First-principles data

[HSE06+D3] Ni31Si12 [P321]: elastic tensor component C33 = 346 GPa, elastic tensor component C44 = 74.5 GPa, elastic tensor component C66 = 82.9 GPa
[RPBE] perovskite YTiO₃: elastic tensor component C33 = 271 GPa, elastic tensor component C44 = 62.7 GPa, elastic tensor component C66 = 85.8 GPa
[r2SCAN] orthorhombic calcium metagermanate perovskite: elastic tensor component C33 = 348 GPa, elastic tensor component C44 = 134 GPa, elastic tensor component C66 = 150 GPa
[r2SCANh] zinc blende cadmium(II) sulfide: elastic tensor component C33 = 74.6 GPa, elastic tensor component C44 = 26.2 GPa, elastic tensor component C66 = 26.2 GPa
[r2SCAN+D3] MnB4 [P21/c]: elastic tensor component C33 = 547 GPa, elastic tensor component C44 = 261 GPa, elastic tensor component C66 = 251 GPa
[PBEsol] akimotoite (magnesium metasilicate) [No. 148]: elastic tensor component C33 = 348 GPa, elastic tensor component C44 = 101 GPa, elastic tensor component C66 = 144 GPa [expt.: C33 382 GPa (ilmenite, single crystal), C44 106 GPa (ilmenite, single crystal), C66 152 GPa (ilmenite, single crystal)]
[optB88-vdW] scheelite-type gadolinium lithium fluoride: elastic tensor component C33 = 154 GPa, elastic tensor component C44 = 36.5 GPa, elastic tensor component C66 = 24.4 GPa
[B3LYP] antifluorite beryllium carbide: elastic tensor component C33 = 607 GPa, elastic tensor component C44 = 204 GPa, elastic tensor component C66 = 204 GPa
[vdW-DF3-opt2] skutterudite cobalt triarsenide [No. 204]: elastic tensor component C33 = 252 GPa, elastic tensor component C44 = 78.7 GPa, elastic tensor component C66 = 78.7 GPa
[RPBE] NaCl-type calcium telluride: elastic tensor component C33 = 71.9 GPa, elastic tensor component C44 = 18.0 GPa, elastic tensor component C66 = 18.0 GPa
[optB86b-vdW] lanthanum zirconate pyrochlore: elastic tensor component C33 = 272 GPa, elastic tensor component C44 = 89.5 GPa, elastic tensor component C66 = 89.5 GPa
[revPBE] alpha-Sr3(PO4)2 [R-3m]: elastic tensor component C33 = 132 GPa, elastic tensor component C44 = 25.5 GPa, elastic tensor component C66 = 29.1 GPa
[RPBE] FeCr2O4 [Fd-3m]: elastic tensor component C33 = 226 GPa, elastic tensor component C44 = 82.8 GPa, elastic tensor component C66 = 82.8 GPa [expt.: C44 117 GPa (chromite, spinel, single crystal, 298 K)]
[LDA] L12 FeNi3 [Pm-3m]: elastic tensor component C33 = 349 GPa, elastic tensor component C44 = 159 GPa, elastic tensor component C66 = 159 GPa [expt.: C44 124 GPa (298 K)]
[PBE] calcite-type cobalt(II) carbonate: elastic tensor component C33 = 143 GPa, elastic tensor component C44 = 43.2 GPa, elastic tensor component C66 = 58.3 GPa
[B3LYP] L12 scandium trialuminide: elastic tensor component C33 = 185 GPa, elastic tensor component C44 = 62.9 GPa, elastic tensor component C66 = 62.9 GPa